Calculated properties

With r2SCAN meta-GGA, we obtain for Al8AuCu3Ca in #12 (remark: doubtful: the cell and its end members may not have kept one structure) a ΔH_mix relative to CaCu4Al8 (I4/mmm) and CaAu4Al8 (I4/mmm) of -8.052 meV atom⁻¹.